| crystal | symmetry | system | theory | dNN(Ni–Si) at q = 0 [angstrom] | Ni displacement from the ideal lattice site, charge state 0 [angstrom] | dNN(Ni–Si) at q = -1 [angstrom] | Ni displacement from the ideal lattice site, charge state -1 [angstrom] |
|---|---|---|---|---|---|---|---|
| ordered Ge₀.₂₅Si₀.₇₅ | #115 | nickel atom occupying a silicon lattice site (NiSi), ordered alloy, 1c site with 4 Si nearest neighbors at an average distance of 2.36 Å | HSE06 | 2.21 | 0.23 | 2.21 | 0.19 |